Computed values

SevenNet-0 (machine-learned potential) run on triclinic Co4Ir6RuMo (No. 2) finished: bulk modulus = 261 GPa
PET-OMat-S (machine-learned potential) run on rhombohedral CrIn2ScS6 (No. 146), neutral scandium on the indium site (site 1 of 2), 40-atom cell, chemical potentials of the pure elements finished: energy of formation = -3.37 eV
EAM (force field) run on Co4Ni5Pt (Amm2) finished: isotropic shear modulus μ (Hill approximation) = 69.25 GPa, modulus of elasticity (Hill average) = 184.9 GPa, maximum phonon frequency at Γ (simulation cell) = 309.4 cm⁻¹, mixing enthalpy with respect to I4/mmm Co2Pt3 and I4/mmm Co2Ni3 = -26.62 meV per atom, Poisson's ratio νH in the Hill approximation = 0.335, speed of sound (longitudinal, polycrystalline) = 5.105 km/s
SCAN+rVV10 run on rhombohedral AgPt3Sc4 (No. 166), tungsten on the scandium site (8-fold site), 1 of 16 replaced (remark: doubtful: it includes the strain energy of another functional's geometry) finished: substitution energy = 3.63 eV
r²SCAN run on kesterite SnZnCu2Se4, ruthenium on the tin site, 1 of 4 replaced finished: calculated max. energy gap near EF = 0.379 eV, calculated ε(lowest unoccupied) − ε(highest occupied) = 0.379 eV; vs measured: undoped SnZnCu2Se4 (I-4): band gap = 1.0 eV (direct)
r2SCAN+rVV10 run on rhombohedral AlIn2ScN4 (No. 160), germanium on the aluminum site, 1 of 4 replaced finished: substitution energy = 4.12 eV
PET-OMat-S (machine-learned potential) run on Pt4Ni4Ga (I4/mmm) finished: average volume per atom = 13.3 A^3/atom
PBEsol run on tetragonal Rh4YSi2 (No. 136), neutral yttrium vacancy, 28-atom cell, chemical potentials of the pure elements finished: energy of formation = 4.91 eV
PBEsol run on orthorhombic ordered Cu2Si0.5Ge0.5 (No. 74) finished: average volume per atom = 13.1 A^3/atom
PBEsol run on CaBi2O6 (P-31m) finished: average volume per atom = 14.7 A^3/atom
r2SCAN+D3(BJ) run on Sr2AgCu3As4 (P-4m2), neutral Ag-on-Cu antisite (4-fold site), 30-atom cell finished: density of states within about 0.4 eV of the Fermi energy = 0.322 states/eV per atom
HSEsol run on monoclinic Zn2Ag8Sc(110) slab (No. 12), 11.9 Å slab finished: work function = 4.10 eV